Calculated properties

bare TiN(100), MoCl5 adsorbed on a full inhibitor layer of diethyl sulfide (bound by Et2S → C2H5S* + C2H5*; 2.2 per nm²), 1.78 nm² cell / r2SCAN+rVV10 (remark: not checked against measurements) / molecular adsorption energy (negative if bound): -3.63 eV
hydroxylated monoclinic HfO2(-111), with 2.3 terminal OH and 2.3 bridging OH per nm², tetrakis(dimethylamido)hafnium adsorbed on a full inhibitor layer of aniline (bound by aniline + OH* → C6H6N* + H2O; 4.6 per nm²), 1.31 nm² cell / r2SCAN+rVV10 (remark: not checked against measurements) / molecular adsorption energy (negative if bound): -0.64 eV
W (110), bare, bis(acetylacetonato)dioxomolybdenum adsorbed on a full inhibitor layer of aniline (bound by aniline → C6H6N* + ½ H2; 2.7 per nm²), less one molecule per cell,, A = 1.48 nm² per cell / rev-vdW-DF2//r2SCAN+rVV10 (remark: not checked against measurements) / molecular adsorption energy (negative if bound): -4.32 eV
amorphous SiO2 with 4.1 OH per nm², hydridodimethylaluminium adsorbed on a full inhibitor layer of (dimethylamino)trimethylsilane (bound by SiMe3(NMe2) + H* → SiC3H9* + C2H7N; 2.8 per nm²), 1.45 nm² cell / ωB97M-V//r2SCAN+rVV10 (remark: not checked against measurements; one patch of a glass that a learned potential made; the slab has a lower form) / molecular adsorption energy (negative if bound): -0.92 eV